[DFT-PBEsol] cubic Ba₂AuP (Fm-3m): electron effective mass = 0.13 m_e